First-principles data

With HSE06, we obtain for ZrIr2Pt (P4/mmm) a calculated band gap Eg of 0.00 eV.
With MACE-MPA-0 (machine-learned potential), we obtain for VNi7 (Fm-3m) a modulus of rigidity (Hill average) of 98.27 GPa, a Young's modulus (Voigt–Reuss–Hill average) of 256.1 GPa, a single-crystal elastic constant C11 of 299.1 GPa, a single-crystal elastic constant C12 of 175.9 GPa, a single-crystal elastic constant C44 of 134.4 GPa and a νH of 0.303.
With SevenNet-0 (machine-learned potential), we obtain for Cu2Ag2EuSrGe4 (C222) a cell volume per atom of 20.2 Å³ per atom.
Calculations on GeSiO4 (P-421m) (+0.8% biaxial strain in the (100) plane) with rigid-ion Morse (force field) yield a cell volume per atom of 9.0 Å³ per atom.